DFT results

With PET-OMAD-S (machine-learned potential), we obtain for BeCdSSe (11-20) in P3m1, No. 156 (9.5 Å film) a surface energy of 0.05 J/m2. Calculations on the (010) surface of ScZr4In in Cmmm (7.1 Å film) with WC (remark: doubtful: it includes the strain energy of another functional's geometry) yield a surface energy of 2.00 J/m2. Calculations on Heusler Rh2NiSn (110) (4.3 Å film) with HSE06 (remark: doubtful: it includes the strain energy of another functional's geometry) yield a surface energy of 1.33 J/m2. With r²SCAN, we obtain for the (110) surface of TiFeCuAl in F-43m (16.6 Å film) (remark: doubtful: it includes the strain energy of another functional's geometry) a surface energy of 2.07 J/m2. With r²SCAN, we obtain for the (010) surface of YbNiC2 in Amm2 (4.5 Å film) a surface energy of 2.06 J/m2. Calculations on the (010) surface of Mg2Zn2Se3Te in Cm (6.3 Å film) with r²SCAN+D3(BJ) yield a surface energy of 0.58 J/m2. With r²SCAN, we obtain for BaPd2Au (11-20) in R-3m, No. 166 (4.6 Å film) a surface energy of 0.99 J/m2. Calculations on BaIrSbO6 (11-20) in P312, No. 149 (10.6 Å film) with PBEsol yield a surface energy of 0.84 J/m2. With HSE06, we obtain for TiTaW4 (100) in Cmmm, No. 65 (4.5 Å film) (remark: doubtful: it includes the strain energy of another functional's geometry) a surface energy of 3.29 J/m2. Calculations on NaPSe3 (110) in C2/m, No. 12 (12.0 Å film) with r²SCAN yield a surface energy of 0.13 J/m2. With HSE06, we obtain for Sc4GeO8 (100) in C2/m, No. 12 (15.1 Å film) a surface energy of 1.26 J/m2. Calculations on the (100) surface of SrCrNiP2 in I-4m2 (7.6 Å film) with HSE06 (remark: doubtful: it includes the strain energy of another functional's geometry) yield a surface energy of 1.36 J/m2. With r²SCAN+D3(BJ)-ATM, we obtain for Ti4SnC2P (11-20) in P-6m2, No. 187 (6.3 Å film) a surface energy of 2.55 J/m2. With r²SCAN+D3(BJ), we obtain for the (11-20) surface of Hg2Zn3Te5 in R3m (6.6 Å film) (remark: doubtful: it includes the strain energy of another functional's geometry) a surface energy of 0.35 J/m2. Calculations on KMnTe2 (100) in I-4m2, No. 119 (6.4 Å film) with PBEsol yield a surface energy of 0.45 J/m2. Calculations on the (110) surface of TiMo3 in Fm-3m (11.0 Å film) with r²SCAN+SOC yield a surface energy of 2.71 J/m2. Calculations on the (110) surface of NiCuAl2 in Fm-3m (4.1 Å film) with HSE06 (remark: doubtful: it includes the strain energy of another functional's geometry) yield a surface energy of 1.40 J/m2. Calculations on the (11-20) facet of kotulskite (palladium monotelluride) in P63/mmc, No. 194 (12.5 Å film) with vdW-DF3-opt1 yield a surface energy of 0.70 J/m2. Calculations on the (10-10) surface of TiMoC2 in R-3m (4.4 Å film) with r²SCAN yield a surface energy of 3.51 J/m2. Calculations on SrSbS2I (010) in P21/m, No. 11 (7.9 Å film) with HSE06 (remark: doubtful: it includes the strain energy of another functional's geometry) yield a surface energy of 0.25 J/m2. Calculations on AuAg2S2 (101) in I4/mmm, No. 139 (7.2 Å film) with SCAN+rVV10 (remark: doubtful: it includes the strain energy of another functional's geometry) yield a surface energy of 0.54 J/m2. With HISS, we obtain for Pt2Ni8Ga (110) in C2/m, No. 12 (10.4 Å film) (remark: doubtful: it includes the strain energy of another functional's geometry) a surface energy of 1.46 J/m2. With HISS, we obtain for BaAgSi (100) in Immm, No. 71 (4.5 Å film) (remark: doubtful: it includes the strain energy of another functional's geometry) a surface energy of 0.67 J/m2. With r²SCAN, we obtain for Zr2RhNi6 (001) in C2/m, No. 12 (18.0 Å film) a surface energy of 2.34 J/m2.